Calculated properties

Q: What does r2SCAN meta-GGA give for a (21̄1̄1) slab of strontium silver sulfide (Sr₃Ag₅S₆) [P31m] (slab: large)?
A: The HCOO adsorption energy (r2SCAN) is -0.87 eV.